Simulation summary

- Cl-covered Si(001)-2×1, band of the symmetric Si-Cl stretch of Cl bonded to Si (mixed with the Ge-Si stretch of Si bonded to three Cl and Ge; skeletal bend at Si bonded to three Cl and Ge; one mode per cell) at the reacting site after the step SiCl2(g) + Cl* → SiCl3* (at a surface Ge atom next to Ge), 2.4 nm² cell: PBEsol (remark: not checked against measurements; the product may have lower forms; rough, from few k-points) IIR per cell (in-plane, x + y) 120 km/mol
- SiO2 (amorphous, surface OH: 4.1 nm⁻²), band of the twist of CH2 bonded to two C (one mode per cell) at the reacting site after the step O-H* + Si(nPr)(OMe)3 → O-Si(nPr)(OMe)2* + MeOH, computational cell 1.5 nm² in area: rev-vdW-DF2 (remark: not checked against measurements; one small patch, and a learned potential made the glass; the product may have lower forms) surface-normal component of the infrared intensity per cell 0.6 km/mol